## Sn4GeSiC2 [Pm]
PET-OMat-S (machine-learned potential) results
Debye temperature Θ_D from the average sound velocity: 204.9 K

## Mn2PtNi9 [Cmmm]
SevenNet-l3i5 (machine-learned potential) results
Debye temperature Θ_D from the average sound velocity: 388.7 K

## FeCoNi2Pt4 [I4/mmm]
MACE-MPA-0 (machine-learned potential) results
Debye temperature Θ_D from the average sound velocity: 340.9 K

## Li2TlMnBr6 [P-1]
DFT (PBEsol) results
Debye temperature Θ_D from the average sound velocity: 143.8 K

## Ba2AgCuO4 [P4/mmm]
DFT-LDA results
Debye temperature Θ_D from the average sound velocity: 407.2 K

## Cd4SeTe2S [Pm]
DFT-LDA results
Debye temperature Θ_D from the average sound velocity: 175.0 K

## Na2MnBr2Cl2 [Pmm2]
hybrid DFT (HSE06) results
Debye temperature Θ_D from the average sound velocity: 206.8 K

## NbV6Mo2 [C2/m]
DFT (PBEsol) results
Debye temperature Θ_D from the average sound velocity: 367.5 K

## Rh7In3 [C2/m]
DFT (PBEsol) results
Debye temperature Θ_D from the average sound velocity: 339.7 K

## Co4PdPt5Ni2 [P1]
SevenNet-l3i5 (machine-learned potential) results
Debye temperature Θ_D from the average sound velocity: 298.0 K

## Cu3Ta2O8 [P-1]
DFT (r2SCAN) results
remark: not the ground state
Debye temperature Θ_D from the average sound velocity: 404.3 K

## NaLi2MoO3F3 [R3]
DFT (PBEsol) results
Debye temperature Θ_D from the average sound velocity: 433.7 K

## W2Ru2Cu3Ni [Fmmm]
DFT (PBEsol) results
Debye temperature Θ_D from the average sound velocity: 322.5 K

## Y4Si3GeO14 [P21]
hybrid DFT (HSE06) results
Debye temperature Θ_D from the average sound velocity: 562.3 K

## Sc3ZnN [Cmcm]
DFT (PBEsol) results
Debye temperature Θ_D from the average sound velocity: 462.7 K

## Y5ZrSb6 [C2/m]
DFT (PBEsol) results
Debye temperature Θ_D from the average sound velocity: 275.9 K

## La2NiSb [Pnma]
DFT (PBEsol) results
Debye temperature Θ_D from the average sound velocity: 217.6 K

## Sc2TaB2 [C2/c]
PET-OMat-S (machine-learned potential) results
Debye temperature Θ_D from the average sound velocity: 413.9 K

## Cs4Rb4TeSe3 [I4mm]
DFT (r2SCAN) results
Debye temperature Θ_D from the average sound velocity: 114.0 K

## SnC5Si2 [I-4]
DFT (r2SCAN) results
Debye temperature Θ_D from the average sound velocity: 939.5 K

## CoGa2 [Cmcm]
DFT (PBEsol) results
Debye temperature Θ_D from the average sound velocity: 399.4 K

## W2MoGe3Si3 [I4mm]
DFT (r2SCAN) results
Debye temperature Θ_D from the average sound velocity: 571.6 K

## Li2Sn3PbCl10 [P1]
MACE-MPA-0 (machine-learned potential) results
Debye temperature Θ_D from the average sound velocity: 123.2 K

## HgGePAs [Cc]
DFT (PBEsol) results
Debye temperature Θ_D from the average sound velocity: 256.0 K

## GaPTe2Se2 [P1]
DFT (PBEsol) results
Debye temperature Θ_D from the average sound velocity: 171.0 K

## Li2ScSbS4 [P2/m]
MACE-MPA-0+D3(BJ) (machine-learned potential) results
Debye temperature Θ_D from the average sound velocity: 397.6 K

## PtAu [Pmmn]
DFT (r2SCAN) results
Debye temperature Θ_D from the average sound velocity: 179.1 K

## Pd8As2P [C2/m]
DFT (PBEsol) results
Debye temperature Θ_D from the average sound velocity: 221.6 K

## Ta5Nb6Pd [Immm]
DFT (PBEsol) results
Debye temperature Θ_D from the average sound velocity: 252.4 K

## CsRbMgFeH6 [P3m1]
hybrid DFT (HSE06) results
Debye temperature Θ_D from the average sound velocity: 272.0 K

## NaAg2PS4 [I-42m]
DFT (r2SCAN) results
Debye temperature Θ_D from the average sound velocity: 204.3 K

## CrCoNiPt [Pmmm]
PET-OMat-S (machine-learned potential) results
Debye temperature Θ_D from the average sound velocity: 426.2 K